Calculations on orthorhombic Pt$_{2}$Ca$_{3}$As$_{3}$ (Cmcm) with DFT-r2SCAN yield a ρλ along the worst axis of 164 ×10⁻¹⁶ Ω m². Calculations on hexagonal InZn$_{5}$Ba$_{5}$ (P$\bar{6}$m2) with DFT-r2SCAN yield a ρλ along the worst axis of 67.1 ×10⁻¹⁶ Ω m². Calculations on monoclinic Ga$_{17}$Zn$_{11}$Cu (Cm) with DFT-r2SCAN yield a ρλ along the worst axis of 20.6 ×10⁻¹⁶ Ω m². With DFT-r2SCAN, we obtain for tetragonal BiAuPd$_{6}$ (P4/mmm) a ρλ along the worst axis of 14.4 ×10⁻¹⁶ Ω m². Calculations on orthorhombic YO (Fddd) with DFT-r2SCAN yield a ρλ along the worst axis of 188 ×10⁻¹⁶ Ω m². Calculations on monoclinic CuHf$_{2}$As (P2$_{1}$/m) with DFT-r2SCAN yield a ρλ along the worst axis of 34.7 ×10⁻¹⁶ Ω m². With DFT-r2SCAN, we obtain for tetragonal Ga$_{2}$RhNiLa (P4/nmm) a ρλ along the worst axis of 24.6 ×10⁻¹⁶ Ω m². Calculations on SrPd3P (Cm) with DFT-r2SCAN yield a ρλ along the worst axis of 41.5 ×10⁻¹⁶ Ω m². With DFT-r2SCAN, we obtain for Rh3Pt (C2/m) a ρλ along the worst axis of 4.64 ×10⁻¹⁶ Ω m². Calculations on monoclinic GaMn$_{2}$N (C2/m) with DFT-r2SCAN yield a ρλ along the worst axis of 21.8 ×10⁻¹⁶ Ω m². Calculations on Ti6Pd5Zn (Cmmm) with DFT-r2SCAN yield a ρλ along the worst axis of 12.5 ×10⁻¹⁶ Ω m². Calculations on tetragonal Zn$_{2}$LaSi$_{2}$ (I4/mmm) with DFT-r2SCAN yield a ρλ along the worst axis of 24.6 ×10⁻¹⁶ Ω m². With DFT-r2SCAN, we obtain for NiAs-type SnCu a ρλ along the worst axis of 11.3 ×10⁻¹⁶ Ω m². With DFT-r2SCAN, we obtain for InNb$_{2}$C MAX phase a ρλ along the worst axis of 23.7 ×10⁻¹⁶ Ω m². With DFT-r2SCAN, we obtain for Zr2Pt2Bi (P4/mbm) a ρλ along the worst axis of 18.1 ×10⁻¹⁶ Ω m². With DFT-r2SCAN, we obtain for NdPt5 (P6/mmm) a ρλ along the worst axis of 13.3 ×10⁻¹⁶ Ω m².